According to r2SCAN+rVV10, the reaction Hf* + 4 F* + CH3OH(g) → Hf vacancy + HfF3(OCH3)(g) + HF(g) at a top Hf atom (originally bonded to already come out onto the surface, 6.3 Å from its site, and has 6 F) on fluorinated monoclinic HfO2(-111) surface at a F coverage of 18.3 nm⁻² (in a rebuilt form of the surface, 1.31 nm² cell) (remark: this method missed its lab check on which materials etch; the surface has many rebuilt forms, and lower ones may exist; the surface is metastable, as it has a lower form) has a ΔE_overall per atom removed of 3.22 eV.
According to ωB97M-V//r2SCAN+rVV10, the etch reaction 1/2 In2O3(s) + 3 HCl(g) + PEt3(g) → InCl3(PEt3)(g) + 1.5 H2O(g) of bulk In2O3 crystal (Ia-3) (remark: only r2SCAN+rVV10 has a lab check's verdict; the last uptake includes an O atom's return to its site) has a ΔE_overall per atom removed of -1.82 eV.
According to ωB97M-V//r2SCAN+rVV10, the etch reaction ZnO(s) + 2 Htfac(g) → Zn(tfac)2(g) + H2O(g) (tfac = trifluoroacetylacetonate) of bulk ZnO (P63mc) (remark: only r2SCAN+rVV10 has a lab check's verdict) has a ΔE_overall per atom removed of 0.15 eV.
At the RPBE//r2SCAN+rVV10 level, the reaction Mg* + 2 F* + 2 SiBr4(g) → Mg vacancy + MgBr2(g) + 2 SiFBr3(g) at a top Mg atom (originally bonded to 5 F) on MgF2 surface with (110) orientation (1.58 nm² cell) (remark: r2SCAN+rVV10 missed its lab check on which materials etch) shows a ΔE_overall per atom removed of 2.94 eV.
According to ωB97M-V//r2SCAN+rVV10, the reaction Al* + 3 F* + Zn(C2H5)2(g) → Al vacancy + AlF2(C2H5)(g) + ZnF(C2H5)(g) at a top Al atom (originally bonded to 5 F) on 5-fold site of α-AlF3(01-12) (1.92 nm² cell) (remark: r2SCAN+rVV10 missed its lab check on which materials etch) has a ΔE_overall per atom removed of 6.00 eV.
At the HSE06-D3(BJ)//r2SCAN+rVV10 level, the reaction Ca* + 2 F* + 2 Al(CH3)3(g) → Ca vacancy + Ca(CH3)2(g) + 2 AlF(CH3)2(g) at a top Ca atom (originally bonded to 7 F) on CaF2(111) (1.52 nm² cell) (remark: r2SCAN+rVV10 missed its lab check on which materials etch) shows a ΔE_overall per atom removed of 7.72 eV.
At the ωB97M-V//r2SCAN+rVV10 level, the reaction Ni* + 2 Cl* + CO(g) → Ni vacancy + NiCl2(CO)(g) at a top Ni atom (originally bonded to 5 Cl) on NiCl2 surface with (10-14) orientation (1.44 nm² cell) (remark: not checked against measurements; another spin state is close in energy) shows a ΔE_overall per atom removed of 3.07 eV.
At the RPBE//r2SCAN+rVV10 level, the reaction Zr* + 4 F* + 3 SiCl4(g) → Zr vacancy + ZrFCl3(g) + 3 SiFCl3(g) at a top Zr atom (originally bonded to 6 F) on (-111)-oriented β-ZrF4 surface (1.80 nm² cell) (remark: r2SCAN+rVV10 missed its lab check on which materials etch) shows a ΔE_overall per atom removed of -0.14 eV.
At the r2SCAN+rVV10 level, the reaction Ni* + 2 PF3(g) → Ni(PF3)2(g) at the added Ni atom (originally bonded to 3 Ni) on Ni(111) (one adatom) (1.30 nm² cell) (remark: not checked against measurements) shows a ΔE_overall per atom removed of -0.21 eV.
According to rev-vdW-DF2//r2SCAN+rVV10, the reaction La* + 3 F* + 2 HCl(g) → La vacancy + LaFCl2(g) + 2 HF(g) at a top La atom (originally bonded to 9 F) on LaF3(0001) (1.33 nm² cell) (remark: r2SCAN+rVV10 missed its lab check on which materials etch) has a ΔE_overall per atom removed of 5.51 eV.
At the HSE06-D3(BJ)//r2SCAN+rVV10 level, the reaction Co* + 2 Cl* + 2 H2(g) → Co vacancy + CoH2(g) + 2 HCl(g) at a top Co atom (originally bonded to 5 Cl) on CoCl2 surface with (10-14) orientation (1.49 nm² cell) (remark: r2SCAN+rVV10 missed its lab check on which materials etch) shows a ΔE_overall per atom removed of 6.17 eV.
According to HSE06-D3(BJ)//r2SCAN+rVV10, the reaction Al* + 3 F* + 3 HCl(g) → Al vacancy + AlCl3(g) + 3 HF(g) at a top Al atom (originally bonded to 4 F and 2 O) on amorphous AlOF (in a rebuilt form of the surface, 1.39 nm² cell) (remark: r2SCAN+rVV10 missed its lab check on which materials etch; one site of one small amorphous model) has a ΔE_overall per atom removed of 5.74 eV.
At the RPBE//r2SCAN+rVV10 level, the etch reaction HfF4(s) + 4 HCOOH(g) → Hf(HCOO)4(g) + 4 HF(g) of bulk HfF4 crystal (C2/c) (remark: only r2SCAN+rVV10 has a lab check's verdict) shows a ΔE_overall per atom removed of 2.19 eV.
At the rev-vdW-DF2//r2SCAN+rVV10 level, the reaction Al* + 3 F* + 2 HBr(g) → Al vacancy + AlFBr2(g) + 2 HF(g) at a top Al atom (originally bonded to 2 O and 2 F) on amorphous Al2O3 surface with an F coverage of 7.2 nm⁻² (1.11 nm² cell) (remark: r2SCAN+rVV10 missed its lab check on which materials etch; one patch of a glass that a learned potential made; the surface is metastable, as it has a lower form) shows a ΔE_overall per atom removed of 3.25 eV.
According to r2SCAN+rVV10, the reaction Sn* + 4 F* + 4 SiCl4(g) → Sn vacancy + SnCl4(g) + 4 SiFCl3(g) at a top Sn atom (originally bonded to 6 F) on SnF4 surface with (001) orientation (1.65 nm² cell) (remark: this method missed its lab check on which materials etch) has a ΔE_overall per atom removed of 0.93 eV.
At the r2SCAN+rVV10 level, the reaction In* + 3 F* + 2 H(Me2amd)(g) → In vacancy + InF(Me2amd)2(g) + 2 HF(g) (Me2amd = N,N'-dimethylacetamidinate) at a top In atom (originally bonded to 6 F) on InF3(01-12) (1.17 nm² cell) (remark: this method missed its lab check on which materials etch) shows a ΔE_overall per atom removed of 4.24 eV.